Simulation summary

Within DFT (PBEsol), ZrNb2Mo3C6 in P2/m is found to have a density of 8.148 g/cm³, a mean distance to the nearest neighbour of 2.177 Å, a lattice constant a of 5.418 Å, a lattice constant b of 3.121 Å, a lattice constant c of 7.675 Å and a β of the conventional cell of 90.25 °.
Within DFT (PBE), BiLaO3 in R3c, rhombohedral is found to have a density of 7.468 g/cm³, a mean distance to the nearest neighbour of 2.296 Å, a lattice constant a of 6.301 Å, a lattice constant c of 15.36 Å and a mean distance from La to its 6 nearest neighbours of 2.455 Å.